Simulation summary

Calculations on B impurity at the hcp Ru (10-11)[1-210] symmetric tilt GB (interstitial, 2.53 solute atoms/nm²) with r2SCAN yield a d_min(B-Ru) of 2.00 Å, a Bader charge on the boron solute of 0.03 e and a solute-induced expansion normal to the boundary (relative to the clean boundary) of 0.14 Å.